Simulation summary

A substitutional Pt impurity at the Al site (next to 6 Al and 8 Ru) in intermetallic Ru<sub>2</sub>Al<sub>3</sub> (#139) (16.7% Pt) was studied in r2SCAN+D3(BJ)+SOC, where its DOS within ~0.4 eV of E<sub>F</sub> equals 0.384 states/eV per atom.
Within r2SCAN, a neutral Hf-site vacancy in HfPTe (#12) (30-atom cell) is found to have a DOS within ~0.4 eV of E<sub>F</sub> of 0.309 states/eV per atom.
Within HSE12s, a neutral Zr-site vacancy (site 3 of 4) in Zr<sub>3</sub>CN<sub>2</sub> (#187) (36-atom cell) is found to have a DOS within ~0.4 eV of E<sub>F</sub> of 0.246 states/eV per atom.
A neutral Fe-site vacancy in a sheet of FePd<sub>2</sub>O<sub>6</sub> (iron palladium oxide) (36-atom cell) was studied in TM, where its DOS within ~0.4 eV of E<sub>F</sub> equals 0.350 states/eV per atom, its spin polarisation of the electronic states near the Fermi level equals -85.84 %, its net spin magnetisation per cell equals 10 μ_B and its largest atomic spin magnetic moment equals 2.070 μ_B.
Within LDA, tetragonal Nb<sub>4</sub>N<sub>3</sub> is found to have a DOS within ~0.4 eV of E<sub>F</sub> of 0.411 states/eV per atom.
Within r2SCAN+rVV10+SOC, SrMgAu2Ge2 (C2/m) (remark: doubtful) is found to have a DOS within ~0.4 eV of E<sub>F</sub> of 0.363 states/eV per atom.
A substitutional Re impurity at the Mn site in intermetallic Mn<sub>2</sub>Al (#139) (1 in 18) was studied in optB88-vdW, where its DOS within ~0.4 eV of E<sub>F</sub> equals 0.818 states/eV per atom.
hafnium gold nitride (Hf3AuN) (R-3m, No. 166) was studied in N12, where its DOS within ~0.4 eV of E<sub>F</sub> equals 0.547 states/eV per atom.
Within r2SCAN+SOC, intermetallic Ba<sub>2</sub>SrAu (#123) is found to have a DOS within ~0.4 eV of E<sub>F</sub> of 0.991 states/eV per atom.
Within PBEsol, Ti substituting for Fe in L12 Fe3Pt (Pm-3m) (1 in 24) (remark: doubtful) is found to have a DOS within ~0.4 eV of E<sub>F</sub> of 1.222 states/eV per atom, a spin polarisation of the electronic states near the Fermi level of -25.26 %, a net spin magnetisation per cell of 59.38 μ_B and a largest atomic spin magnetic moment of 2.617 μ_B.
Within TM, a substitutional Pb impurity at the Ti site (site 3 of 3) in Hf<sub>2</sub>Ti<sub>5</sub>N<sub>7</sub> (hafnium titanium nitride) (#166) (6.67% Pb) is found to have a DOS within ~0.4 eV of E<sub>F</sub> of 0.382 states/eV per atom.
Hf<sub>6</sub>NO (#148) was studied in HSE06, where its DOS within ~0.4 eV of E<sub>F</sub> equals 0.343 states/eV per atom.